DFT results

compound & space group & case & functional & remark & P$_{min}$ (q = 0), lowest principal value of the elastic dipole tensor P$_{ij}$ (P > 0 for expansion) [eV] & intermediate principal elastic dipole component, charge 0 (sign convention: positive = expansive) [eV] & maximum eigenvalue of the elastic dipole tensor P$_{ij}$ for q = 0 (positive = expansive) [eV] \\
\hline
InGaZnO$_{4}$ (IGZO) & P2/m, monoclinic & defect pair of aluminum on the zinc site and a fluorine interstitial, ordered cations, ground-state configuration in each charge state & DD-r²SCAN & not checked against measurements & -0.7 & 10.5 & 11.5 \\